DFT results

- CaNaKO2 in P-3m1: r²SCAN+rVV10 mass per unit volume 2.49 g cm⁻³, energy relative to competing phases 120 meV per atom, E_coh per atom 3.97 eV per atom
- CaRh2ZnP in P4/nmm, (100) surface: r2SCAN surface energy 1.26 J/m²
- Au5Cs in P6/mmm: r2SCAN E_form -0.17 eV per atom
- Au6Co3Ge5 in P-31m: r2SCAN mass per unit volume 12.54 g cm⁻³, energy relative to competing phases 116 meV per atom, E_coh per atom 3.77 eV per atom, DOS(EF) 0.34 per eV per atom
- GaVO4 in Cmcm: r2SCAN volume 11.4 A^3/atom
- HfCaSr3O6(21-31) surface in R-3c: r2SCAN surface energy 1.14 J/m²
- Zr2KO2N in R-3m: r2SCAN modulus of rigidity 90 GPa, Young's modulus E 223 GPa
- LaSiO3(101) surface in P21/c: r2SCAN surface energy 0.77 J/m²